formula	space group	case	functional	remark	energy of formation [eV per atom]
FeAl3Si2	Pbcn	-	DFT (PBEsol)	-	-0.31
Cd₅OS₄	I4̄m2, tetragonal	-	optPBE-vdW	doubtful: it includes the strain energy of another functional's geometry	-0.79
Bi₂OSF₂	Pmc2₁, orthorhombic	-	r2SCAN meta-GGA	-	-1.62
NaPoSe2	I41/amd	-	r²SCAN+D3(BJ)+SOC	doubtful: it includes the strain energy of another functional's geometry	-0.61
HfTiS₄	C2/m, monoclinic	two-dimensional crystal, 1-layer	DFT-LDA	doubtful: it includes the strain energy of another functional's geometry	-1.51
Sr₃Au₄Al₂	C2/m, monoclinic	-	DFT (PBEsol)	-	-0.67
ZrSnSe₄	P2₁/m, monoclinic	two-dimensional crystal, 1-layer	r²SCAN+D3(BJ)	-	-0.90
Ni₂TeSe₃	R3̄m, rhombohedral	-	HSE06+D3(BJ)	doubtful: it includes the strain energy of another functional's geometry	-0.30
Sn₂STe	Pmc2₁, orthorhombic	-	HSE06 hybrid DFT	-	-0.32
Nb2Mn3Si	P63/mmc	-	DFT (PBEsol)	-	-0.45
PbCd₄Te₅	Imm2, orthorhombic	-	MS2	doubtful: it includes the strain energy of another functional's geometry	-0.32
TiSe₅	Cmcm, orthorhombic	-	WC	doubtful: it includes the strain energy of another functional's geometry	-0.60